Co12ErB6 (R-3m) | DFT (r2SCAN) | intraband plasma frequency 2.77 eV | rms Fermi velocity ⟨v_F²⟩^(1/2) 2.18 ×10⁵ m/s | figure of merit ρ_0λ 16.8 ×10⁻¹⁶ Ω m² | ω_p,min 2.45 eV | largest intraband plasma frequency 2.92 eV | resistivity–mean free path product along the best axis 16.6 ×10⁻¹⁶ Ω m²